Computed values

r²SCAN+U predicts that Ca2GaMoO6 (P21/c) has a 4s-projected electron count per Ga site in the occupied bands of 0.5, a centroid of the occupied Ga 4s PDOS (E_VBM = 0) of -7.60 eV, a 4p-projected electron count per Ga site in the occupied bands of 0.7, a centroid of the occupied Ga 4p PDOS (E_VBM = 0) of -5.42 eV, a 4d-projected electron count per Mo site in the occupied bands of 3.5 and a centroid of the occupied Mo 4d PDOS (E_VBM = 0) of -4.96 eV.

r²SCAN+rVV10 predicts that Rb3Pr2BiS6 (C2/m) has a 4p-projected electron count per Rb site in the occupied bands of 6.0, a centroid of the occupied Rb 4p PDOS (E_VBM = 0) of -10.06 eV, a 5d-projected electron count per Pr site in the occupied bands of 1.8, a 6s-projected electron count per Bi site in the occupied bands of 2.0, a centroid of the occupied Bi 6s PDOS (E_VBM = 0) of -9.37 eV and a 6p-projected electron count per Bi site in the occupied bands of 2.1.

r²SCAN+rVV10 predicts that KCd4SbP2 (R-3m) has a 5p-projected electron count per Sb site in the occupied bands of 4.7, a centroid of the occupied Sb 5p PDOS (E_VBM = 0) of -2.78 eV, a 3p-projected electron count per P site in the occupied bands of 4.6 and a centroid of the occupied P 3p PDOS (E_VBM = 0) of -2.81 eV.

r²SCAN+U gives Ce4UO10 (I4/m) a 5d-projected electron count per Ce site in the occupied bands of 1.3, a centre of gravity of the occupied Ce 5d states with respect to the Fermi energy of -4.81 eV, a 4f-projected electron count per Ce site in the occupied bands of 0.9, a centre of gravity of the occupied Ce 4f states with respect to the Fermi energy of -2.48 eV, a 6d-projected electron count per U site in the occupied bands of 1.5 and a centre of gravity of the occupied U 6d states with respect to the Fermi energy of -5.26 eV.

r²SCAN+rVV10 predicts that C15H17N3O4 (P-1) has a 2p-projected electron count per N site in the occupied bands of 3.9 and a centroid of the occupied N 2p PDOS (E_VBM = 0) of -4.50 eV.

DFT-r2SCAN gives CeCrB4 (Pbam) a 2p-projected electron count per B site in the occupied bands of 2.4 and a centre of gravity of the occupied B 2p states with respect to the Fermi energy of -4.28 eV.

DFT-r2SCAN predicts that WAl2 (Cmcm) has a 5d-projected electron count per W site in the occupied bands of 5.4, a centre of gravity of the occupied W 5d states with respect to the Fermi energy of -2.43 eV, a 3p-projected electron count per Al site in the occupied bands of 2.1 and a centre of gravity of the occupied Al 3p states with respect to the Fermi energy of -4.05 eV.

DFT-r2SCAN predicts that CuZn7 (Fm-3m) has a 3d-projected electron count per Cu site in the occupied bands of 9.8, a centre of gravity of the occupied Cu 3d states with respect to the Fermi energy of -3.59 eV, a 3d-projected electron count per Zn site in the occupied bands of 10 and a centre of gravity of the occupied Zn 3d states with respect to the Fermi energy of -8.10 eV.

DFT-r2SCAN predicts that Ca8Ag2Ga (Cm) has a 4d-projected electron count per Ag site in the occupied bands of 9.9, a centre of gravity of the occupied Ag 4d states with respect to the Fermi energy of -5.09 eV, a 4s-projected electron count per Ga site in the occupied bands of 1.7, a centre of gravity of the occupied Ga 4s states with respect to the Fermi energy of -5.79 eV, a 4p-projected electron count per Ga site in the occupied bands of 3.8 and a centre of gravity of the occupied Ga 4p states with respect to the Fermi energy of -1.16 eV.

DFT-r2SCAN predicts that PdCu4Al2 (I4/mmm) has a 4d-projected electron count per Pd site in the occupied bands of 9.4, a centre of gravity of the occupied Pd 4d states with respect to the Fermi energy of -4.26 eV, a 3d-projected electron count per Cu site in the occupied bands of 9.8, a centre of gravity of the occupied Cu 3d states with respect to the Fermi energy of -3.33 eV, a 3p-projected electron count per Al site in the occupied bands of 2.4 and a centre of gravity of the occupied Al 3p states with respect to the Fermi energy of -4.38 eV.

DFT-r2SCAN gives Ti2MoC2 (C2/m) a 3d-projected electron count per Ti site in the occupied bands of 2.8, a centre of gravity of the occupied Ti 3d states with respect to the Fermi energy of -2.76 eV, a 4d-projected electron count per Mo site in the occupied bands of 5.1, a centre of gravity of the occupied Mo 4d states with respect to the Fermi energy of -2.81 eV, a 2p-projected electron count per C site in the occupied bands of 3.3 and a centre of gravity of the occupied C 2p states with respect to the Fermi energy of -3.86 eV.

DFT-r2SCAN gives Cs6Bi4O9 (P-1) a 5p-projected electron count per Cs site in the occupied bands of 5.9, a centroid of the occupied Cs 5p PDOS (E_VBM = 0) of -7.48 eV, a 6s-projected electron count per Bi site in the occupied bands of 1.5, a centroid of the occupied Bi 6s PDOS (E_VBM = 0) of -8.34 eV, a 6p-projected electron count per Bi site in the occupied bands of 1.7 and a centroid of the occupied Bi 6p PDOS (E_VBM = 0) of -2.63 eV.